Calculated properties

We ran DFT (PBEsol) on tetragonal TaTiO₄ [P4̄2₁m] and found that its mean density of states in a window of roughly ±0.4 eV centred on EF is 0.524 states/eV per atom, its spin polarization around the Fermi energy is 38.58 % and its largest local spin magnetic moment μ_spin is 0.486 Bohr magnetons.
When orthorhombic ReW₂NbS₈ [Pmm2] (biaxially strained by -2.4% in the (010) plane, cell otherwise fixed) is calculated with DFT-LDA, the mean density of states in a window of roughly ±0.4 eV centred on EF is 0.370 states/eV per atom.
We ran DFT (PBEsol) on Pb6O [P-31c] (-2% biaxial strain in the (0001) plane) and found that its mean density of states in a window of roughly ±0.4 eV centred on EF is 0.436 states/eV per atom and its mean in-plane stress σ∥ (positive = tensile) is -1.209 GPa.
We ran DFT-LDA on orthorhombic Ni₈As₆BiSb [Fmm2] ([001] axis strained uniaxially by -3%) and found that its mean density of states in a window of roughly ±0.4 eV centred on EF is 0.609 states/eV per atom.
We ran DFT (PBE) on tetragonal WTaO₄ [P4̄2₁m] and found that its mean density of states in a window of roughly ±0.4 eV centred on EF is 0.372 states/eV per atom.
When L10 PdNi (P4/mmm-ordered, unlike-pair fraction 67%) is calculated with DFT-LDA, the mean density of states in a window of roughly ±0.4 eV centred on EF is 1.589 states/eV per atom, the spin polarization around the Fermi energy is -48.39 % and the largest local spin magnetic moment μ_spin is 0.716 Bohr magnetons.
When monoclinic NbTiO₄ [P2₁] (lattice parameters set to YNbO₄ values) is calculated with DFT (r2SCAN), the mean density of states in a window of roughly ±0.4 eV centred on EF is 0.485 states/eV per atom.
When trigonal Al₂Ta₃Ti₃C₄ [P3m1] (biaxially strained by -0.5% in the (101̄0) plane) is calculated with DFT (PBE), the mean density of states in a window of roughly ±0.4 eV centred on EF is 0.314 states/eV per atom, the strain energy per atom is 0.985 meV atom⁻¹ and the mean in-plane stress σ∥ (positive = tensile) is -2.053 GPa.
We ran AM05 on monoclinic Hf₃CN₂ [C2/m] and found that its mean density of states in a window of roughly ±0.4 eV centred on EF is 0.248 states/eV per atom.
When WRu3O8 [C2/m] (-4.5% biaxial strain in the (010) plane) is calculated with DFT (PBEsol), the mean density of states in a window of roughly ±0.4 eV centred on EF is 0.611 states/eV per atom, the strain energy per atom is 16.29 meV atom⁻¹ and the mean in-plane stress σ∥ (positive = tensile) is -6.108 GPa.
We ran DFT (PBEsol) on orthorhombic SnC₂SiO₈ [Immm] (remark: doubtful) and found that its mean density of states in a window of roughly ±0.4 eV centred on EF is 0.296 states/eV per atom.
We ran DFT (PBE) on tetragonal RuTiSr₂O₆ [P4/mbm] (biaxially strained by -2% in the (001) plane) and found that its mean density of states in a window of roughly ±0.4 eV centred on EF is 0.293 states/eV per atom, its spin polarization around the Fermi energy is -3.27 %, its largest local spin magnetic moment μ_spin is 0.799 Bohr magnetons, its strain energy per atom is 9.357 meV atom⁻¹ and its mean in-plane stress σ∥ (positive = tensile) is -6.021 GPa.
We ran DFT (PBE) on tetragonal Al₄Cu₁₁Ag [P4̄m2] (biaxially strained by +1.5% in the (001) plane, cell otherwise fixed) and found that its mean density of states in a window of roughly ±0.4 eV centred on EF is 0.312 states/eV per atom and its mean in-plane stress σ∥ (positive = tensile) is 3.780 GPa.
When cubic CuAl [Fd3̄m] is calculated with DFT (PBE) (remark: doubtful), the mean density of states in a window of roughly ±0.4 eV centred on EF is 0.344 states/eV per atom.
When tetragonal TaFeBa₂O₆ [P4/mmm] (ferromagnetically ordered) is calculated with DFT (PBE), the mean density of states in a window of roughly ±0.4 eV centred on EF is 0.188 states/eV per atom, the spin polarization around the Fermi energy is -48.42 % and the largest local spin magnetic moment μ_spin is 3.576 Bohr magnetons.
When trigonal Ta₅ZrHf₄Si₆ [P3] is calculated with DFT (r2SCAN), the mean density of states in a window of roughly ±0.4 eV centred on EF is 0.643 states/eV per atom.
We ran PBE+D3(BJ) on trigonal Sn₄S₇Te [P3m1] (biaxially strained by +3% in the (0001) plane) and found that its mean density of states in a window of roughly ±0.4 eV centred on EF is 0.145 states/eV per atom, its strain energy per atom is 16.14 meV atom⁻¹ and its mean in-plane stress σ∥ (positive = tensile) is 3.555 GPa.
We ran DFT (PBE) on SbAlPAs [Pmm2] and found that its mean density of states in a window of roughly ±0.4 eV centred on EF is 0.266 states/eV per atom.
We ran GFN1-xTB (tight binding) on W3NbS8 [P-6m2] (+3% biaxial strain in the (0001) plane, other dimensions held) and found that its mean density of states in a window of roughly ±0.4 eV centred on EF is 0.261 states/eV per atom, its strain energy per atom is 20.04 meV atom⁻¹ and its mean in-plane stress σ∥ (positive = tensile) is 5.869 GPa.
When tetragonal Cu₂CaSr₂Bi₂O₈ [I4/mmm] (external pressure of 1.5 GPa) is calculated with DFT (r2SCAN), the mean density of states in a window of roughly ±0.4 eV centred on EF is 0.156 states/eV per atom.
We ran DFT (PBE) on hexagonal AlTiNbC [P6₃mc] and found that its mean density of states in a window of roughly ±0.4 eV centred on EF is 0.352 states/eV per atom.
When trigonal CrNbW₂N₄ [P3m1] (biaxially strained by -2% in the (0001) plane) is calculated with DFT (PBEsol), the mean density of states in a window of roughly ±0.4 eV centred on EF is 0.444 states/eV per atom, the strain energy per atom is 19.13 meV atom⁻¹ and the mean in-plane stress σ∥ (positive = tensile) is -16.52 GPa.
We ran DFT (PBEsol) on trigonal CrHfSb₂ [P3̄m1] (biaxially strained by +2% in the (0001) plane) and found that its mean density of states in a window of roughly ±0.4 eV centred on EF is 0.590 states/eV per atom, its largest local spin magnetic moment μ_spin is 2.664 Bohr magnetons, its strain energy per atom is 4.925 meV atom⁻¹ and its mean in-plane stress σ∥ (positive = tensile) is 1.728 GPa.
When tetragonal Bi₆GaIn₅ [P4̄m2] (biaxially strained by +0.75% in the (100) plane) is calculated with DFT (PBEsol) (remark: doubtful), the mean density of states in a window of roughly ±0.4 eV centred on EF is 0.270 states/eV per atom and the strain energy per atom is 0.440 meV atom⁻¹.
When hexagonal TaMg₁₄Ca [P6̄m2] is calculated with DFT (r2SCAN), the mean density of states in a window of roughly ±0.4 eV centred on EF is 0.541 states/eV per atom.
We ran WC on monoclinic Ti₅Hf₂N₇ [C2/m] (C2/m-ordered, unlike-pair fraction 52%) and found that its mean density of states in a window of roughly ±0.4 eV centred on EF is 0.417 states/eV per atom.
When tetragonal Zn₃Pb₃S₂Se₄ [P4mm] is calculated with DFT (r2SCAN) (remark: doubtful), the mean density of states in a window of roughly ±0.4 eV centred on EF is 0.096 states/eV per atom.
We ran PW91 on monoclinic TiTa₂CN₂ [Cm] and found that its mean density of states in a window of roughly ±0.4 eV centred on EF is 0.395 states/eV per atom.
When orthorhombic NbCrS₄ [Cmmm] (non-spin-polarized) is calculated with DFT (PBEsol), the mean density of states in a window of roughly ±0.4 eV centred on EF is 0.828 states/eV per atom and the energy difference ΔE relative to the ferromagnetically initialised solution is 276.7 meV per Cr atom.
When tetragonal Os₄RbCsO₁₂ [I4̄m2] is calculated with DFT (PBEsol), the mean density of states in a window of roughly ±0.4 eV centred on EF is 0.546 states/eV per atom.
We ran DFT (PBEsol) on Ti3Nb2VN6 [Amm2] and found that its mean density of states in a window of roughly ±0.4 eV centred on EF is 0.460 states/eV per atom.
When orthorhombic MoWNb₂S₈ [Pmm2] (biaxially strained by +1% in the (010) plane) is calculated with DFT-LDA, the mean density of states in a window of roughly ±0.4 eV centred on EF is 0.381 states/eV per atom.